Calculated properties

Q: What does SCAN0 give for ordered PbS$_{0.5}$Te$_{0.5}$ (space group Pmc2$_1$, #26)?
A: The calculated band gap is 2.2 eV.

Q: What does DFT-HSE06 give for ordered Mg$_{0.2}$Cd$_{0.4}$Hg$_{0.4}$Te (space group I$\bar{4}$m2, #119) (-1% uniaxial strain parallel to [001])?
A: The calculated band gap is 1.0 eV.

Q: What does TASK give for PICl$_6$ (space group P$\bar{4}$2$_1$m, #113)?
A: The calculated band gap is 3.0 eV.

Task: estimate the HSE06+D3 result for ordered Ga$_{0.875}$Al$_{0.125}$Te$_{0.25}$Se$_{0.75}$ (space group P3m1, #156) (at a pressure of 4 GPa).
Answer: calculated band gap 1.1 eV

Q: What does DFT-HSE06 give for TiNi$_5$ (space group Cmmm, #65) ((001) plane strained biaxially by -0.75%)?
A: The calculated band gap is 0.0 eV.

When P (black phosphorus) at ambient pressure is measured, the band gap is 0.3 eV (layered).
Task: estimate the DFT-r2SCAN result for P (space group Pa-3) (at 3 GPa).
Answer: calculated band gap 0.0 eV

Task: estimate the DFT (LDA) result for HgMoF$_6$ (space group Fm$\bar{3}$m, #225).
Answer: calculated band gap 0.4 eV

Q: What does LAK give for Sc$_4$RhAg$_3$ (space group P4/mmm, #123)?
A: The calculated band gap is 0.0 eV.